Simulation summary

[a mean-field microkinetic model on rev-vdW-DF2 (worse than guessing on published processes)] thermal ALD of Mo on Mo(110) from MoI4, then SiH(CH3)3, doses: 10 Pa for 2 s then 100 Pa for 10 s, with 5 s purges (remark: this model missed its lab check; saturation is unsure, as dense layers rebuild the surface; no growth of Mo, with solid C favoured; that may be false, as this functional puts deposition too far uphill; the outcome rests on a by-product's vapour pressure, which is very unsure): net growth per cycle (GPC) of Mo at 400 °C = 0.00 atoms/nm²
[a mean-field microkinetic model on optB88-vdW//rev-vdW-DF2 (worse than guessing on published processes)] thermal-mode ALD of MoSi2, step 1 MoF5, step 2 SiH2I2, on the Si-terminated tetragonal MoSi2(112) growth surface, doses: 10 Pa for 2 s then 100 Pa for 10 s, with 5 s purges (remark: this model missed its lab check; growth from the precursor alone may be false; saturation is unsure, as dense layers rebuild the surface; unlimited, CVD-like growth from an endless supply of gas, off the film's composition; the outcome rests on a by-product's vapour pressure, which is very unsure): net growth per cycle (GPC) of Mo at 200 °C = 640 atoms/nm², net growth per cycle (GPC) of Si at 200 °C = 0.00 atoms/nm²
[a mean-field microkinetic model on r2SCAN+rVV10//rev-vdW-DF2 (worse than guessing on published processes)] thermal ALD, film: Mo3Si, starting surface: Mo3Si(110), Si-terminated, pulse sequence: MoBr4, Si2Cl6, H2, doses: 10 Pa for 2 s then 100 Pa for 10 s then 100 Pa for 10 s, with 5 s purges (remark: this model missed its lab check; growth from the precursor alone may be false; self-limited growth; the amount may depend on the film's assumed reach; the outcome rests on a by-product's vapour pressure, which is very unsure): net growth per cycle (GPC) of Mo at 400 °C = 3.7 atoms/nm², net growth per cycle (GPC) of Si at 400 °C = 0.75 atoms/nm²